With hybrid DFT (HSE06), we obtain for a (110) slab of LiGaO2 (I-42d) (6.3 Å film) an electron affinity (EA) of 2.95 eV.
With hybrid DFT (HSE06), we obtain for a neutral Ni vacancy (site 5 of 7) in Cr2Ni13 (P-1) (30-atom cell) a DOS within ~0.4 eV of E_F of 0.330 states/eV per atom, a spin polarization P close to the Fermi level of -13.36 %, a cell spin magnetic moment of 32.37 μB and a largest atomic spin magnetic moment of 3.244 μB.
With rev-vdW-DF2, we obtain for a (11-20) slab of SrPtSb (P-6m2) (11.3 Å film) a DOS within ~0.2 eV of E_F of 0.479 states/eV per atom.
Calculations on a Zr substitutional on Ta in KTaO3 (C2/m) (1 in 6) with TASK yield a cell spin magnetic moment of 1 μB and a largest atomic spin magnetic moment of 0.496 μB.
With r2SCAN+SOC, we obtain for a Zn substitutional on Au in NbAu2 (P6/mmm) (1 in 18) a DOS within ~0.4 eV of E_F of 0.422 states/eV per atom.
With rev-vdW-DF2, we obtain for a neutral La interstitial in La3GeSe2 (Immm) (30-atom cell) a DOS within ~0.4 eV of E_F of 0.442 states/eV per atom.
Calculations on neutral interstitial H in Hg4SSe2Te (I-42m) (32-atom cell) with DFT (r2SCAN) yield a maximum host-atom displacement Δr_max of 0.984 Å.
Calculations on Zr substituting for V in CsVN2 (Fd-3m) (1 in 8) with DFT-PBEsol (remark: doubtful) yield a cell spin magnetic moment of 0.097 μB and a largest atomic spin magnetic moment of 0.005 μB.